{"formula": "BaInGeH", "sg": "R3m, rhombohedral", "xc": "r2SCAN+rVV10", "volume [Å³/atom]": 24.3}
{"formula": "LaAgSi", "sg": "P63/mmc, hexagonal", "xc": "r2SCAN meta-GGA", "magnetic moment [μB/atom]": 0.00}
{"formula": "Nb2SiTe2", "sg": "I4/mmm, tetragonal", "xc": "r2SCAN+rVV10", "density [g/cm³]": 7.40, "energy above competing phases [meV/atom]": 390, "cohesive energy [eV/atom]": 4.95, "states at Fermi level [per eV per atom]": 0.63}
{"formula": "ThPa9", "sg": "P4/nmm, tetragonal", "case": "(001)-oriented surface", "xc": "RPBE", "adsorption energy of O by RPBE [eV]": -2.32}
{"formula": "Ba3Rh7B6", "sg": "F222, orthorhombic", "xc": "r2SCAN meta-GGA", "formation energy [eV/atom]": -0.52}
{"formula": "Ca4Bi2Se", "sg": "Cc, monoclinic", "xc": "HSE06 hybrid DFT", "computed least direct gap [eV]": 1.19}
{"formula": "HfO2: polar orthorhombic HfO2 with 2 O, 1 Zr and 2 H added, and 1 Hf removed, in charge state +2, structure 7462f3", "xc": "PBEsol", "energy from the start [eV]": 0.28}
{"formula": "ZnF2", "sg": "I-42d, tetragonal", "xc": "r2SCAN meta-GGA", "density [g/cm³]": 2.44, "cohesive energy [eV/atom]": 3.47, "experiment": "ZnF2 (P42/mnm): cohesive energy = 3.63 eV per atom (heats of formation); ZnF2 (tetragonal, P42/mnm): density = 4.9 g/cm³"}
{"formula": "Dy2CBr2", "sg": "R-3m, rhombohedral", "xc": "optB86b-vdW", "exfoliation energy [meV/Å²]": 18.5}
{"formula": "Co3AlO6", "sg": "R3, rhombohedral", "case": "(0001)-oriented surface, no spin", "xc": "r2SCAN meta-GGA", "remark": "may be polar", "surface energy [J/m2]": 2.28}
{"formula": "LiAs", "sg": "P21/c", "xc": "r2SCAN meta-GGA", "magnetic moment [μB/atom]": 0.00}
{"formula": "ThSnSe3", "sg": "Pnma, orthorhombic", "xc": "r2SCAN+rVV10", "volume [Å³/atom]": 28.1}